LuHf2Pt3Sn3 (No. 119); PBE; mean atomic volume: 22 Å3/atom
Mg2Ir5Pt5Zn8 (No. 123); r2SCAN; mean atomic volume: 14 Å3/atom
Na4CuTeO6 (C2/m); r2SCAN; mean atomic volume: 12 Å3/atom
RbAl(SO4)2 (aluminum rubidium sulfate) (No. 164); r2SCAN0; mean atomic volume: 14 Å3/atom